Computed values

crystal, space group, theory, remark, top optical phonon [cm⁻¹]
La2N, P63mc, PET-OMat-S (machine-learned potential), without LO-TO splitting, 347